Simulation summary

[CCSD(T) (Psi4, basis: cc-pV(T+d)Z)] H₃Si-OH bond activation by insertion of SiH₂: insertion barrier = -21.73 kJ/mol
[CCSD(T) at the basis limit] H₃Si-SiH₂F bond activation by insertion of AlCl: insertion barrier = 94.45 kJ/mol, reaction energy = -60.28 kJ/mol
[CCSD(T) at the basis limit] H₃Si-SiH₃ bond activation by insertion of Al(OH): insertion barrier = 141.80 kJ/mol, reaction energy = -64.97 kJ/mol, singlet-triplet gap of the attacker = 295.92 kJ/mol
[CCSD(T) at the basis limit] the insertion of BBr into H3Si-Cl: insertion barrier = 28.56 kJ/mol, reaction energy = -236.71 kJ/mol
[CCSD(T) at the basis limit] insertion of SiH₂ into the Cl₃Si–Cl bond: insertion barrier = 1.43 kJ/mol, reaction energy = -220.13 kJ/mol
[CCSD(T) at the basis limit] H₃CH₂Si-PH₂ bond activation by insertion of SiHF: insertion barrier = 6.82 kJ/mol, reaction energy = -186.29 kJ/mol
[CCSD(T) at the basis limit] H₃C-SiH₃ bond activation by insertion of GaF: insertion barrier = 232.83 kJ/mol, reaction energy = 13.45 kJ/mol
[CCSD(T) at the basis limit] H₃Si-PH₂ bond activation by insertion of SnHCl: insertion barrier = 84.17 kJ/mol, reaction energy = -76.14 kJ/mol
[CCSD(T) (Psi4, basis: cc-pV(T+d)Z)] insertion of SiCl₂ into the H₃Si–Cl bond: insertion barrier = 57.76 kJ/mol
[CCSD(T) at the basis limit] ClH₂Si-SiH₂Cl bond activation by insertion of SiHCl: insertion barrier = 15.33 kJ/mol, reaction energy = -187.87 kJ/mol
[CCSD(T) at the basis limit] H₃C-GeH₃ bond activation by insertion of SiH(CH₃): insertion barrier = 62.83 kJ/mol, reaction energy = -252.60 kJ/mol
[CCSD(T) at the basis limit] H₃Si-SiH₂CH₃ bond activation by insertion of BCl: insertion barrier = 55.26 kJ/mol, reaction energy = -214.35 kJ/mol
[ωB97M-V (PySCF)] H₃Si-PH₂ bond activation by insertion of SnHF: insertion barrier = 99.99 kJ/mol
[CCSD(T) at the basis limit] the insertion of BF into H3SiH2Si-NH2: insertion barrier = 15.71 kJ/mol, reaction energy = -263.83 kJ/mol
[MP2 (Psi4, basis: jun-cc-pV(Q+d)Z)] H₃Si-NH₂ bond activation by insertion of SiCl₂: insertion barrier = -1.76 kJ/mol
[ωB97M-V (Psi4)] H₃Si-SiH₃ bond activation by insertion of Al(SiH₃): insertion barrier = 35.48 kJ/mol